formula; case; theory; Mo-H bond length within the adsorbate [Å]
Mo(cyclo[C(CHCH3)CHCHCHCHCH])(PhEt) adsorbed on Mo(110); PhEt: ethylbenzene; rev-vdW-DF2; 2.07